Computed values

* Cs3Rb2AgSb2 in R-3m: DFT-PBEsol total (electronic + ionic) dielectric constant 14.5